Computed values

Zr2PtNi2 (P4/mbm, no. 127) was studied in hybrid DFT (HSE06), where its density of states within about 0.4 eV of the Fermi level equals 0.464 states/eV per atom. Within DFT-PBEsol, PtInGa (F-43m, no. 216) (remark: doubtful) is found to have a density of states within about 0.4 eV of the Fermi level of 0.351 states/eV per atom. Within rMS-RPBEl, CoGa4Al (I4/mcm) is found to have a density of states within about 0.4 eV of the Fermi level of 0.382 states/eV per atom. Within DFT (r2SCAN), a neutral Pt vacancy (site 3 of 4) in MoPt9In2 (P4/mmm) (24-atom cell) is found to have a density of states within about 0.4 eV of the Fermi level of 0.604 states/eV per atom. The neutral La vacancy (VLa) (6-fold site) in La3Rh2C2N3 (I4/mmm, no. 139) (supercell of 50 atoms) was studied in DFT (r2SCAN), where its density of states within about 0.4 eV of the Fermi level equals 0.249 states/eV per atom. La3IrPt (C2/m, no. 12) was studied in hybrid DFT (HSE06), where its density of states within about 0.4 eV of the Fermi level equals 0.581 states/eV per atom. The neutral Co vacancy (VCo) (site 1 of 5) in IrCo14Pt (P4/mmm, no. 123) (supercell of 32 atoms) was studied in DFT (r2SCAN), where its density of states within about 0.4 eV of the Fermi level equals 0.832 states/eV per atom, its spin polarisation near the Fermi level equals -65.75 %, its net spin moment of the cell equals 52.86 μB and its largest spin moment on one atom equals 1.989 μB. Al5N4P (I-4m2, no. 119) was studied in HISS, where its density of states within about 0.4 eV of the Fermi level equals 0.010 states/eV per atom. Within DFT-PBEsol, a substitutional Cd impurity at the Ag site (CdAg) in BaPdAg (P-6m2, no. 187) (1 out of 12) is found to have a density of states within about 0.4 eV of the Fermi level of 0.378 states/eV per atom. Within DFT (r2SCAN), a substitutional Hg impurity at the Al site (HgAl) (4-fold site) in Al4Hf2NbC6 (R-3m, no. 166) (1 out of 16) is found to have a density of states within about 0.4 eV of the Fermi level of 0.197 states/eV per atom. PtAg3 (P-6m2, no. 187) was studied in HISS, where its density of states within about 0.4 eV of the Fermi level equals 0.266 states/eV per atom. A neutral Ni antisite on the Ir site (NiIr) in CuNiIrS4 (Imma, no. 74) (supercell of 28 atoms) was studied in DFT-PBEsol, where its density of states within about 0.4 eV of the Fermi level equals 0.518 states/eV per atom.